Simulation summary

CsAu$_{3}$PCl [P3m1, #156]; r2SCAN+D3(BJ) (remark: doubtful: it relaxed to a cell whose proportions differ from the given one's by over 8%); directionally averaged hole effective mass (harmonic mean): 0.327 mₑ
Ag$_{2}$CuBi [P3m1, #156]; SCAN; computed band gap E$_{g}$: 0.00 eV
Ru$_{4}$Ir$_{3}$ [P3m1, #156]; PBEsol; density of electronic states g(E) within roughly 0.4 eV on either side of the Fermi level: 0.873 states/eV per atom
SnMoS$_{2}$Se$_{2}$ [P$\bar{6}$m2, #187]; r2SCAN (remark: doubtful: the gap is so narrow that the bands may be crossed or inverted); computed E$_{g}$ (direct): 1.216 eV